First-principles data

1. wurtzite aluminum nitride, Sc–Zr complex (ScAl–ZrAl), charge 0, spin 1/2, about C1 symmetry, nucleus: Al with 4 N at 1.88 to 1.89 Å, 3.2 Å from the atom with the most spin: HSE (remark: the isotropic part lacks core polarization) ²⁷Al isotropic hyperfine coupling constant 16.2 MHz, b(²⁷Al) = (A_∥ − A_iso)/2 0.76 MHz
2. alpha-Al2O3 in R-3c, Be on Al's site, charge +1, spin 1, about C1 symmetry, nucleus: Al with 6 O at 1.82 to 1.98 Å, 1.89 Å from the atom with the most spin: PBEsol on HSE06 geometries (remark: the isotropic part lacks core polarization) ²⁷Al isotropic hyperfine coupling constant -9.81 MHz, b(²⁷Al) = (A_∥ − A_iso)/2 0.47 MHz